Calculations on an additional B atom in a-Ti42Si8N50 (mean over cells, without zero-point energy) with PBEsol on rescaled r2SCAN geometries (remark: not checked against measurements; a cell of the glass isn't fully settled; the settled glass's own saddles weren't calculated, which makes the barrier unsure; an unconverged hop may be higher; for H in metallic glasses such barriers are mostly above the measured ones; a learned potential made the glass) yield an E_perm per atom vs. α-rhombohedral B of 1.89 eV.
With r2SCAN-D4//ωB97X-D3(BJ), we obtain for the protolytic elimination of HCl from SnClI3 + HI to form SnI4 in the gas phase (remark: the same calculation in ωB97M-V missed its lab check on activation energies) a ΔH‡ (298 K, singlet path, vs. separated reactants) of 60.6 kJ mol⁻¹.